First-principles data

1. amorphous SiO<sub>2</sub> carrying 2.1 O-bound trimethylsilyl groups and 2.1 OH on each square nanometer, etch step (*O)3Si(OH) + HCl(g) → (*O)2SiCl(OH) + *OH (HCl breaking the Si-O back bond), initial d(Si-O) = 1.61, 1.61, 1.62, 1.65 Å at the reacting Si, 1.65 Å bond broken, cell area 1.45 nm²: HSE06-D3(BJ)//r²SCAN+rVV10 (remark: one patch of a glass that a learned potential made; one site of one small amorphous model; the reference surface relaxed to a lower form) computed initial thin-slab band gap including surface states 6.57 eV, highest occupied level of the slab relative to the vacuum level before reaction -7.62 eV, LUMO level of the slab before the etch step (E<sub>vac</sub> = 0) -1.05 eV, computed HOMO–LUMO gap of the thin slab at the transition state, including surface states 6.44 eV, computed electronic band gap of the product-adsorbed thin slab, with surface states included 6.59 eV
2. Si(100)-(2×1):F with one F per dimer atom, etch step F2(g) → F (on a further Si) + F (on the site's neighbour Si and the site's own Sn), with the surface's Si-Sn (the named bond) parted (the first reaction of F2 near the Sn-Si back bond of (*Si)2SnF2; once the site has reacted with 1 F2; Sn in place of the reacting Si atom), simulation cell of 1.18 nm²: HSE06-D3(BJ)//r²SCAN+rVV10 (remark: its k-points omit Γ, so the gap may be too wide; the saddle may be that of another motion) computed HOMO–LUMO gap of the thin slab at the transition state, including surface states 1.82 eV